monoclinic ZrO₂ in #14, N(O)–N(O), charge +1, spin 1/2, on the O site with 3 Zr at a mean 2.09 Å and the O site with 3 Zr at a mean 2.09 Å, about C1 symmetry, nucleus: Zr with 6 O at 2.04 to 2.30 Å and 1 N at 2.22 Å, 3.07 Å from the atom with the most spin | HSE06 hybrid DFT | ⁹¹Zr quadrupole coupling constant C_Q -25.8 MHz | asymmetry parameter η 0.71 | Voronoi atomic spin population ρ 0.044 electrons | atomic s spin population ρ_s (PAW sphere) 0.011 electrons | net p-electron spin within the atom's projector augmented-wave sphere 0.004 electrons | d-orbital spin population in the atom's PAW sphere 0.030 electrons
HfZrO₄ in #7, F(O)–Sc(Hf), polar orthorhombic phase, Hf and Zr in alternate (001) planes, charge -1, spin 1/2, on the O site with 2 Hf and 1 Zr at a mean 2.11 Å, about C1 symmetry, nucleus: Zr with 7 O at 2.02 to 2.30 Å, 3.52 Å from the atom with the most spin | HSE06 hybrid DFT (remark: not checked against measurements) | ⁹¹Zr quadrupole coupling constant C_Q 23.6 MHz | asymmetry parameter η 0.60